Computed values

Crystal & Symmetry & Case & Theory & Remark & Calculated band gap [eV] & experiment \\
\hline
CaAl2As2 & P63/mmc & on the lattice of CaTl2As2 & LDA & - & 0.00 & - \\
Cr$_{2}$GaC MAX phase & P6$_{3}$/mmc & -3% equibiaxial strain in (0001) & PBEsol+DMFT & - & 0.00 & unstrained Cr2GaC (Cr2AlC type, P63/mmc): band gap 0 eV (a metal, no gap) \\
In$_{2}$PSb & P$\bar{4}$m2 & at 3 GPa & HSEsol & - & 0.00 & - \\
Mn$_{3}$FeCo$_{2}$Ni$_{6}$ & Pmm2 & +2% equibiaxial strain in (001) & HSE06 & - & 0.00 & - \\
LiCoC$_{4}$O$_{4}$ & I$\bar{4}$m2 & - & BEEF-vdW & - & 3.15 & - \\
Sr2AuP & R3m & - & N12 & - & 0.53 & - \\
Zn$_{3}$HgSe$_{4}$ & Fmm2 & ordered variant in Amm2 & HSE06 & - & 1.61 & - \\
LN-type ZnSnO$_{3}$ & - & (11$\bar{2}$0) biaxial strain, ε$_{∥}$ = +1.5%, ε$_{⊥}$ = 0 & HSE06 & - & 2.88 & unstrained ZnSnO3 (R3c): band gap 3.4 eV \\
SbO$_{2}$IF$_{8}$ & P2$_{1}$/c & at 4 GPa & DD-PBE0 & - & 7.08 & - \\
Ti$_{4}$S$_{3}$SeTe$_{4}$ & P3m1 & keeping the Mo$_{4}$S$_{3}$SeTe$_{4}$ lattice & HSE06 & - & 0.00 & - \\
CuSn2As3 & Cc & +4.5% shear strain between [100] and [010] & HSE06 & doubtful: the k-points may have missed a band edge, or a crossing of bands & 0.20 & - \\
Zr$_{2}$GePTe$_{2}$ & P$\bar{4}$m2 & keeping the Zr$_{2}$GeAsTe$_{2}$ lattice & rev-vdW-DF2 & - & 0.00 & - \\